Simulation summary

compound  system  functional  remark  thermochemical threshold energy at 0 K [eV]
dissociative electron attachment to gas-phase Ru(CO)4(PF3) producing Ru(CO)3(PF3)⁻ and CO  -  B2GP-PLYP-D3(BJ)//ωB97X-D3(BJ)  not checked against measurements  -0.67
dissociative ionization of gaseous CHF2CF2CH2F to CHF2CF2⁺ + CH2F + 2e⁻ by electron impact  parent molecule: 1,1,2,2,3-pentafluoropropane  r2SCAN-D4//ωB97X-D3(BJ)  -  12.64
NCO⁻ formation from gaseous In(NCO)2 by electron-induced ion-pair dissociation, leaving In(NCO)⁺  -  PBE0-D3(BJ)//ωB97X-D3(BJ)  not checked against measurements  7.66
the gas-phase ion-pair formation e⁻ + nBuOH → CH2CH2OH⁺ (rearranged) + C2H5⁻ + e⁻  parent molecule: 1-butanol  PBE0-D3(BJ)//ωB97X-D3(BJ)  not checked against measurements  10.38
gas-phase dissociative electron attachment e⁻ + SiMe2I → SiMe2⁻ + I  -  r2SCAN-D4//ωB97X-D3(BJ)  not checked against measurements  2.02
the gas-phase dissociative ionization e⁻ + InCl2(NC4H8) → InCl2⁺ + NC4H8 + 2 e⁻  ligand: pyrrolidino  PBE0-D3(BJ)//ωB97X-D3(BJ)  not checked against measurements  10.29
gas-phase dissociative electron attachment e⁻ + AlMeBr2 → AlBr2⁻ + CH3  -  ωB97M-V//ωB97X-D3(BJ)  not checked against measurements  1.00
the gas-phase dissociative electron attachment e⁻ + SF3 → SF2 + F⁻  -  ωB97M-V//ωB97X-D3(BJ)  not checked against measurements  -0.88
OH⁻ + GaH2 fragmentation channel in DEA to gaseous GaH2(OH)  -  ωB97M-V//ωB97X-D3(BJ)  not checked against measurements  2.85
gas-phase dissociative ionization e⁻ + WCp(NO) → W(NO) + Cp⁺ + 2 e⁻  -  PBE0-D3(BJ)//ωB97X-D3(BJ)  not checked against measurements; a ground state's spin is unsure  12.42
reaction Co(SiH3)(g) + e⁻ → Co⁺(g) + SiH3⁻(g) + e⁻  -  B2GP-PLYP-D3(BJ)//ωB97X-D3(BJ)  not checked against measurements  8.68
gas-phase dissociative electron attachment e⁻ + ScCl3(NCMe) → ScCl3⁻ + MeCN  NCMe: acetonitrile  PBE0-D3(BJ)//ωB97X-D3(BJ)  not checked against measurements  -0.48
gas-phase dissociative electron attachment e⁻ + Bi(OMe)2 → Bi(OMe) + OCH3⁻  -  PBE0-D3(BJ)//ωB97X-D3(BJ)  not checked against measurements  0.69
the gas-phase dissociative electron attachment e⁻ + ZrCl(NMe2) → Zr(NMe2) + Cl⁻  -  PBE0-D3(BJ)//ωB97X-D3(BJ)  not checked against measurements; a ground state's spin is unsure  1.89
SiH3⁻ + As(SiH3)2 fragmentation channel in DEA to gaseous As(SiH3)3  -  CCSD(T)//ωB97X-D3(BJ)  not checked against measurements  1.47
gas-phase dissociative electron attachment e⁻ + MoCpCl(CO)3 → MoCp(CO)3⁻ + Cl  -  PBE0-D3(BJ)//ωB97X-D3(BJ)  not checked against measurements  0.58
the gas-phase dissociative ionization e⁻ + BF3(OMe2) → BF3 + Me2O⁺ + 2 e⁻  -  PBE0-D3(BJ)//ωB97X-D3(BJ)  not checked against measurements  10.12
gas-phase dissociative ionization e⁻ + Zr(OiPr) → Zr + OiPr⁺ (rearranged) + 2 e⁻  -  B2GP-PLYP-D3(BJ)//ωB97X-D3(BJ)  not checked against measurements; spin-contaminated; an atom's spin-orbit lowering may be too small  10.55
gas-phase dissociative ionization e⁻ + IrCp(CO)(N2) → IrCp(N2)⁺ + CO + 2 e⁻  -  ωB97M-V//ωB97X-D3(BJ)  not checked against measurements; far from the other functionals  9.22
gas-phase dissociative electron attachment e⁻ + GaMeEt → GaEt + CH3⁻  -  ωB97M-V//ωB97X-D3(BJ)  not checked against measurements  1.38
gas-phase dissociative ionization e⁻ + NC4H8 → C4H7N (SMILES C1=NCCC1) + H⁺ + 2 e⁻  parent molecule: the neutral radical of the pyrrolidino ligand  PBE0-D3(BJ)//ωB97X-D3(BJ)  not checked against measurements  15.01
gas-phase dissociative ionization e⁻ + Ir(CNMe) → Ir + CNMe⁺ + 2 e⁻  CNMe: methyl isocyanide  B2GP-PLYP-D3(BJ)//ωB97X-D3(BJ)  not checked against measurements  14.23
the gas-phase dissociative electron attachment e⁻ + (CF3CO)2O → CF3CO2 + CF3CO⁻  parent molecule: trifluoroacetic anhydride  PBE0-D3(BJ)//ωB97X-D3(BJ)  not checked against measurements  2.34
gas-phase dissociative ionization e⁻ + WF5(OSiMe3) → WF5⁺ + OSiMe3 + 2 e⁻  -  PBE0-D3(BJ)//ωB97X-D3(BJ)  not checked against measurements  13.64